DFT results

## ZrSnSe4 (P2/m)
PET-OMat-S (machine-learned potential) results
remark: doubtful: it includes the strain energy of another functional's geometry
formation enthalpy: -0.8 eV/atom

## BaPb$_3$S$_2$O$_{10}$ (Cm)
PBEsol results
calculated bandgap: 3.4 eV

## Cd3S2Se (P3m1), Cl substituting for S (site 2 of 2), 1 in 8
MACE-MPA-0 (machine-learned potential) results
ΔE$_{sub}$: -0.2 eV

## (11-20) InAlPAs surface (R3m), film thickness 4.0 Å
LDA results
surface energy σ: 0.6 J m-2

## (010) hafnium zirconate surface (Pc), film thickness 15.1 Å
PBEsol results
CBM depth below vacuum: 3.6 eV

## PtPdNi$_2$Si$_3$Ge (Pm)
PBEsol results
average distance between Ge and its 6 nearest neighbours: 2.502 angstrom
average distance between Si and its 6 nearest neighbours: 2.420 angstrom

## Tc, (0001) film, about 9 Å thick, with W for the outermost Tc
PBE results
DOS within ~0.2 eV of E$_F$: 1.154 states/eV per atom

## Si$_2$CO$_2$ (I-4m2)
MACE-MPA-0+D3(BJ) (machine-learned potential) results
remark: doubtful: it relaxed to a cell whose proportions differ from the given one's by over 8%
volume: 12 Å^3/atom

## Li2PtH4 (I4/mmm)
HSE06@PBE results
calculated bandgap: 2.9 eV

## (11-20) RuRh surface (R-3m), film thickness 8.0 Å
PW91 results
calculated bandgap: 0.0 eV

## Mo$_2$S$_3$Te (P3m1), neutral molybdenum-on-tellurium antisite defect, supercell size: 24 atoms, reference: pure elements
rev-vdW-DF2 results
energy of formation: 3.5 eV

## GaAl$_3$O$_6$ (R3), neutral aluminum vacancy (site 3 of 3), 40-atom host supercell
PBE results
average outward breathing displacement of the defect's nearest neighbours: 0.179 angstrom
maximum host-atom displacement: 0.341 angstrom

## (11-20) Al$_2$NP surface (P3m1), film thickness 7.0 Å
LDA results
surface energy σ: 0.6 J m-2

## Bi4PO4Cl (C2/m)
PBE results
remark: doubtful
hole effective mass (harmonic mean over directions): 0.435 m_e

## BaCd2CTe (P3m1), (11-20) surface, 4.4 Å film
r2SCAN results
CBM depth below vacuum: 2.6 eV

## Bi$_2$Sb$_2$Se$_3$Te$_3$, neutral tellurium-on-selenium antisite defect (next to 3 Bi and 3 Sb) in a sheet, 20-atom host supercell
HSE06@PBE results
remark: doubtful
CBM depth below vacuum: 4.7 eV

## Sn$_2$SiGe$_3$ (P3m1), bismuth atom occupying a tin lattice site (next to 3 Ge and 1 Sn), 1/12 substitution
r2SCAN results
remark: doubtful
ΔE$_{sub}$: 0.9 eV

## (001) TaGaAs surface (C2), film thickness 4.5 Å
PBEsol results
workfunction: 4.0 eV

## orthorhombic GeS (Pnma), sheet, 1 layer
LDA results
cleaving energy: 0.6 J m-2

## (110) platinum surface (Fm-3m), film thickness 9.8 Å
MACE-MPA-0 (machine-learned potential) results
surface energy σ: 2.1 J m-2
experiment: Pt (Fm-3m): mean surface energy = 2.28 J/m² (at the melting point)

## (100) Os$_4$Cd$_3$Si$_3$ surface (C2/m), film thickness 21.0 Å
PBEsol results
surface energy σ: 1.4 J m-2

## RhCu2 (I4/mmm), (001) surface, 16.4 Å film
PBE results
workfunction: 4.5 eV

## (11-20) ScCu$_2$N$_2$I surface (P-6m2), film thickness 8.1 Å
PBEsol results
DOS within ~0.2 eV of E$_F$: 0.634 states/eV per atom

## (010) Sn$_2$Ge$_2$C surface (Cm), film thickness 5.9 Å
r2SCAN results
CBM depth below vacuum: 4.0 eV